Computed values

At the r2SCAN level, Na2HBO2 [Cmcm] shows an effective mass of holes in the b direction of 6.6 m_e, a hole mass parallel to the c-axis of 8.6 m_e and a hole eff. mass (a direction) of 23 m_e.

According to r²SCAN shifted to the HSE06 gap, ordered Sr0.8Ca0.2F2 [I4/m] has a long-wavelength limit of the optical refractive index n_∞ of 1.46, an electronic dielectric constant of 2.13, an index of refraction at 589 nm of 1.47, a double refraction at long wavelengths of 0.000, a Δn at 589 nm of 0.000 and a constringence of 110.

At the r²SCAN+rVV10 level, Rb2Eu2BiSb [P4mm] shows a europium site moment of 6.92 Bohr magnetons, a bismuth site moment of -0.07 Bohr magnetons and an antimony site moment of -0.07 Bohr magnetons.

According to r2SCAN, LiPtF6 [R-3] has a ρλ product along the least favorable axis of 69.6 ×10⁻¹⁶ Ω m² and a transport spin polarisation of -100 %.

At the r2SCAN level, TiCoIrPt [Pmmm] shows an EFG V_zz (Ti) of 1.43 ×10²¹ V/m², a η_Q(Ti) of 0.82, a Ti NQCC (absolute value) of 8.52 MHz, a highest zero-field quadrupole resonance frequency of the Ti nuclei of 1.70 MHz, an EFG V_zz (Co) of 3.52 ×10²¹ V/m² and a η_Q(Co) of 0.70.

At the r2SCAN level, Ti3CoBe8 [R3m] shows a 3d-projected electron count per Ti site in the occupied bands of 2.8, a DOS-weighted average of E − E_F over occupied Ti 3d states of -1.62 eV, a 3d-projected electron count per Co site in the occupied bands of 7.7 and a DOS-weighted average of E − E_F over occupied Co 3d states of -2.17 eV.

At the r2SCAN level, Ca2AlF7 [Pnma] shows an effective mass of electrons of 0.62 m_e.

At the r2SCAN level, Cu2CdO3 [Pmmn] shows a hole eff. mass (a direction) of 0.47 m_e, an effective mass of holes in the b direction of 8.6 m_e and a hole mass parallel to the c-axis of 25 m_e.

According to r2SCAN, Cs3NaW2O8 [P-3m1] has a mean atomic volume of 21 Å³/atom.

According to r²SCAN+rVV10 shifted to the HSE06 gap, Fr2PbBr2Cl2 [I4/mmm] has an energy at which direct absorption first reaches 1 per micrometre of 3.25 eV, a computed absorption onset energy minus bandgap of 0.01 eV, an energy at which direct absorption first reaches 10 per micrometre of 4.22 eV, a 589 nm absorption coefficient due to k-conserving transitions of 0.00 per μm and an ideal PCE at 0.5 μm absorber thickness (direct transitions only) of 2.5 %.

At the r2SCAN level, Au3Sb [Pnma] shows an absorptive part of the interband relative permittivity at 3 eV of 11 and an absorptive part of the interband relative permittivity at 5 eV of 5.6.

According to r²SCAN+rVV10, Ca4Pd3Bi8 [P-4m2] has a mean net atomic charge of Ca from Bader analysis of 1.38 e, a mean net atomic charge of Pd from Bader analysis of -0.74 e and a mean net atomic charge of Bi from Bader analysis of -0.41 e.

According to r²SCAN+rVV10, C16H30N2O4 [C2] has a mean atomic volume of 8 Å³/atom.

According to r²SCAN + SOC, Ba4OF6 [P42/nmc] has a SOC-induced valence-band spin splitting of 0.00 meV, a valence-band linear Rashba/Dresselhaus spin-splitting coefficient of 0.00 eV Å, a magnitude of the conduction-band spin splitting of 0.00 meV and a k-linear conduction-band spin-splitting coefficient of 0.00 eV Å.

At the r2SCAN level, Cu3SiSeS3 [Cm] shows a plasma energy of 2.53 eV, an rms band velocity at the Fermi level of 2.33 ×10⁵ m/s, a resistivity–mean free path product (ρλ) of 19.7 ×10⁻¹⁶ Ω m², a smallest principal plasma frequency of 2.39 eV, a plasma frequency along the direction where it is highest of 2.77 eV and an electrical resistivity times electron mean free path (ρ·λ) for transport along the best axis of 16.0 ×10⁻¹⁶ Ω m².

At the r2SCAN level, Sc3IrO7 [C2221] shows a 3d-projected electron count per Sc site in the occupied bands of 1.1, a VBM-referenced center of mass of the occupied Sc 3d partial DOS of -3.34 eV, a 5d-projected electron count per Ir site in the occupied bands of 6.3, a VBM-referenced center of mass of the occupied Ir 5d partial DOS of -4.31 eV, a 2p-projected electron count per O site in the occupied bands of 4.9 and a VBM-referenced center of mass of the occupied O 2p partial DOS of -3.28 eV.

According to HSE06, Rb3Bi2InS6 [C2/m] has a computed E_g (direct) of 2.43 eV, a computed band gap with SOC of 1.89 eV and a computed spin-orbit-corrected direct band-gap energy of 1.91 eV.

According to r²SCAN+rVV10, C2H6KNO4S2 [P21/c] has a hole eff. mass (a direction) of 7.0 m_e.

At the r²SCAN+rVV10 level, C8H12Cd2O11 [P-1] shows a modulus of hydrostatic compression of 30.5 GPa.

At the r2SCAN level, CeCu6O8Br [Fm-3m] shows a mean atomic spin moment of copper including its induced spin density of 0.65 Bohr magnetons.

According to r2SCAN, Nb5GaGe2 [I4/mcm] has a partial DOS of Nb 4d states at E_F per eV and Nb atom of 0.85, a partial DOS of Ga 4s states at E_F per eV and Ga atom of 0.014, a partial DOS of Ga 4p states at E_F per eV and Ga atom of 0.14, a partial DOS of Ge 4s states at E_F per eV and Ge atom of 0.017 and a partial DOS of Ge 4p states at E_F per eV and Ge atom of 0.11.

At the r2SCAN level, cubic PbTiO3 [Pm-3m] shows a slope of E_g versus pressure of -6.2 meV/GPa, a computed band-gap deformation potential dE_g/d ln V of 1.20 eV, a computed rate of change of the minimum vertical gap with the natural logarithm of volume of 1.26 eV and a modulus of hydrostatic compression of 193 GPa. In experiments on PbTiO3 (tetragonal perovskite, P4mm), the bulk modulus is 88 GPa (single crystal, Brillouin light scattering).

At the r2SCAN level, ordered Ga0.5Al0.5O [R-3m] shows an absorptive part of the interband relative permittivity at 3 eV of 5.2 and an absorptive part of the interband relative permittivity at 5 eV of 1.5.

According to r²SCAN+rVV10, TiTaSe4 [P2/m] has a shear modulus of 29.1 GPa, a Young's modulus E of 70.6 GPa, a ν of 0.21, a D_calc of 6.81 g/cm^3, a modulus of hydrostatic compression of 34.1 GPa and a universal anisotropy index A^U of 3.1.